Computed values

MACE-MPA-0 (machine-learned potential) predicts that orthorhombic Rh2B (space group Pnma) (remark: doubtful: it relaxed to a cell whose proportions differ from the given one's by over 8%) has an E_form of -0.22 eV atom⁻¹. PET-OMat-S (machine-learned potential) predicts that tetragonal Ir2CoPt (1 1 0) (space group P4mm) (5.7 Å thick film) has an E_surf of 2.56 J/m^2. LDA predicts that trigonal Li2RhO2F (space group P-3m1) has a theoretical widest DOS gap near the Fermi level E_F of 1.576 eV and a theoretical electronic gap between occupied and empty levels of 1.576 eV. HISS predicts that tetragonal ScZn2Ga2 (1 0 0) (space group I4/mmm) (3.9 Å thick film) has a theoretical energy gap of 0.00 eV. r²SCAN gives rhombohedral HfZr2NbN4 (11-20) (space group R3m) (6.4 Å thick film) a density of states N(E) averaged over approximately E_F ± 0.2 eV of 0.486 states/eV per atom. WC predicts that a substitutional Cd impurity at the Ag site in monoclinic Ag4Zn (space group C2/m) (on 1 of 24 sublattice sites) (remark: doubtful: it includes the strain energy of another functional's geometry) has a substitutional energy of -0.08 eV. r2SCAN+D3(BJ) gives a substitutional Bi impurity at the Se site (site 4 of 4) in trigonal ordered In0.5Ga0.5Se (space group P3m1) (on 1 of 16 sublattice sites) (remark: doubtful: the moment doesn't fit the electron count, so bands are partly filled on this k-mesh) a net magnetic moment of the simulation cell (spin only) of 0.784 μB and a highest spin magnetic moment among all atomic sites of 0.266 μB. M06-HF predicts that Ga3AlP2Sb2 (space group Pm) has a theoretical widest DOS gap near the Fermi level E_F of 4.860 eV and a theoretical electronic gap between occupied and empty levels of 4.860 eV. r²SCAN gives Se substituting for As (next to 2 Al and 2 B) in Al2BAs3 (space group Imm2) (1 in 27) a net magnetic moment of the simulation cell (spin only) of 1 μB and a highest spin magnetic moment among all atomic sites of 0.334 μB. LDA predicts that orthorhombic Cd3Zn2S3Se2 (1 0 0) (space group Imm2) (6.0 Å thick film) has an electron affinity (EA) of 4.28 eV. r²SCAN predicts that hexagonal LaIrSb (10-10) (space group P-62m) (12.9 Å thick film) has an E_vac − E_F of 2.74 eV. HSE gives orthorhombic BaNi2Si (1 0 0) (space group Pmmn) (4.0 Å thick film) (remark: doubtful: it includes the strain energy of another functional's geometry) an E_surf of 1.06 J/m^2.